{"compound": "As1 In1 Ni3", "space_group": "Pbcm", "system": "(100) surface", "method": "BEEF-vdW, on RPBE's structures", "adsorption energy ΔE_H calculated with the BEEF-vdW functional [eV]": -0.35, "BEEF-vdW-computed energy of adsorption for CO [eV]": -1.23, "difference in adsorption energies (H minus CO) at the BEEF-vdW level [eV]": 0.88}
{"compound": "Co3 Ge1 Sc2", "space_group": "P6₃/mmc", "system": "(101̄2) surface", "method": "DFT-r2SCAN", "γ_surf [J/m^2]": 1.77}
{"compound": "olivine-type Ca₂SiSe₄", "method": "DFT-HSE06", "calculated minimum direct band gap [eV]": 3.46}
{"compound": "Ni5 Pt6", "space_group": "R3̄m", "method": "DFT-r2SCAN", "D_calc [g/cc]": 16.25, "energy above the lowest-energy combination of other phases [meV atom⁻¹]": 47, "cohesive energy [eV per atom]": 5.30, "density of states at the Fermi level [per eV per atom]": 0.59}